Q: What does r²SCAN+U give for rhombohedral Mo1 O3 Y1 in R3c, #161?
A: The largest atomic moment is 1.70 μB, the magnetisation is 0.00 T and the lead of parallel spins over the best other order is -48 meV per magnetic atom.

Task: estimate the r²SCAN result for rhombohedral Cr2 Mn2 Ni1 Se6 in R3, #146.
Answer: density 5.87 g/cm³, energy above competing phases 56 meV/atom and cohesive energy 3.77 eV/atom

Task: estimate the r²SCAN+U+rVV10 result for SrFeScO4 in Pmn21.
Answer: density 3.88 g/cm³

Q: What does a learned potential (on structures that it relaxed and DFT didn't) give for Li2YScO4 in P2/c (ion: Li, by: vacancy, directions: 1)?
A: The migration barrier for Li by vacancies along the easiest path, by a learned potential is 0.62 eV.

Q: What does r²SCAN give for monoclinic Cl4 F3 K1 Mo2 in C2, #5?
A: The formation energy is -1.95 eV per atom.

Q: What does HSE06+D3 give for rhombohedral Br6 Cd1 Sr2 in R-3m, #166?
A: The volume is 32.5 Å³ per atom.

Q: What does r²SCAN give for cubic Ir3 V1 in Pm-3m, #221?
A: The shear modulus is 234 GPa and the Young's modulus is 574 GPa.

Q: What does r²SCAN+rVV10 give for triclinic Ba1 Se6 Sn2 Zn1 in P1, #1?
A: The magnetic moment is 0.00 μB per atom.